Calculated properties

Crystal	System	Method	Remark	Overall energy barrier without zero-point correction [eV]
outward diffusion of C at the stepped Ru(10-15) surface	1.0 C atoms/nm², from its most stable site 2.15 to 4.3 Å deep to that up to 2.15 Å deep	r2SCAN+rVV10 on rescaled rev-vdW-DF2 geometries	the same calculation in rev-vdW-DF2 missed its lab check	1.60
phosphorus ingress at the stepped (211) face of iridium	1.4 P atoms/nm², from its most stable site on the surface to that up to 2.15 Å deep	r2SCAN+rVV10 on rescaled rev-vdW-DF2 geometries	not checked against measurements; the saddle leads to a state with a displaced host atom	2.86